Calculated properties

* Ta4NiRuC (space group F-43m): r²SCAN calculated density 14.66 g/cm3, ΔE vs. competing phases 35 meV atom⁻¹, atomization energy per atom 7.67 eV per atom, density of states at the Fermi energy 0.64 per eV per atom
* TiReC2 (space group P6_3/mmc): r²SCAN calculated density 10.78 g/cm3, ΔE vs. competing phases 204 meV atom⁻¹, atomization energy per atom 7.14 eV per atom, density of states at the Fermi energy 0.60 per eV per atom
* TaNbO5 (space group Pnma): r²SCAN calculated density 6.04 g/cm3, ΔE vs. competing phases 17 meV atom⁻¹, atomization energy per atom 7.06 eV per atom
* CuHf4S8 (space group F-43m): r²SCAN calculated density 6.24 g/cm3, ΔE vs. competing phases 14 meV atom⁻¹, atomization energy per atom 5.73 eV per atom, density of states at the Fermi energy 0.25 per eV per atom